Compound  Symmetry  Case  Functional  Remark  Result
calcium fluoride CaF₂  Fm3̄m, #225  magnesium in an interstitial position (Mgᵢ)  r2SCAN with HSE06 band edges  a lower state may be missing; the guest may have taken a host atom's site; the carriers may be the host's own; a further charge may be stable  q_min (lowest stable charge state) 0.00 e
monoclinic HfO₂(1̄11) hydroxylated to 2.3 bridged and 2.3 terminal OH groups/nm²  -  Si atom (in Cl3Si; bonded to 3 Cl, and to 2 O of the surface) of the adsorbed product of the step O-H* + SiCl4 → O-SiCl3* + HCl, coverage 0.76 per nm²  r2SCAN ΔSCF on r2SCAN+rVV10 geometries  its lab check passed, but had no case like this; the product may have lower forms  Si 2p3/2 XPS binding energy referred to the vacuum level of the surface before adsorption and calibrated to a single measured peak 107.69 eV
the reactant complex of the gas-phase silylation MoCl4 + SiHCl3 → Mo(SiCl3)Cl3 + HCl  -  triplet  ωB97M-V//ωB97X-D3(BJ)  not checked against measurements  enthalpy relative to the separated reactants at 298 K -13.0 kJ/mol
near-interfacial V_O defect with one S atom added, a-SiO₂ on a-InGaZnO₄, model #2  -  1.3 Å into the amorphous InGaZnO4 from interface 2  HISS  one site in one model; a lower structure may be missing; includes a wider rearrangement of the stack; an unsure charge correction; its depth differs with its charge; not checked against measurements  passivation reaction energy (negative if exothermic) exchanging atoms with orthorhombic S8 (Fermi level at mid-gap of amorphous InGaZnO4) -1.11 eV; ΔE for passivation by H₂S with H₂ released, negative if exothermic, EF at mid-gap of a-InGaZnO₄ -0.61 eV